Simulation summary

Within r²SCAN, orthorhombic Mo1 N2 Ti3 in Imm2 (-3% biaxial strain in the (100) plane) (remark: doubtful: the average over energy may be far from the value at the Fermi level itself, and can even change the other way) is found to have a DOS within ~0.2 eV of EF of 0.609 states/eV per atom.

trigonal C1 Hf1 Mo1 N1 in P3m1 (-1% biaxial strain in the (0001) plane) was studied in PBEsol, where its DOS within ~0.2 eV of EF equals 0.358 states/eV per atom, its mean Fermi speed equals 3.585 10⁵ m/s, its strain energy per atom equals 5.115 meV/atom and its avg. in-plane stress (+ = tension) equals -7.114 GPa.

Au2Ni3Sn2 in C2/m (+1.5% uniaxial strain along [001]) was studied in PBE, where its DOS within ~0.2 eV of EF equals 0.657 states/eV per atom, its strain energy per atom equals 0.806 meV/atom and its uniaxial stress σ (positive in tension) equals 1.023 GPa.

Within PBEsol, a sheet of NbW3S8 (+2.4% uniaxial strain along a shortest lattice vector, other dimensions held) is found to have a DOS within ~0.2 eV of EF of 0.278 states/eV per atom, a strain energy per atom of 6.643 meV/atom and a uniaxial stress as force per unit width (positive for tension) of 3.101 N/m.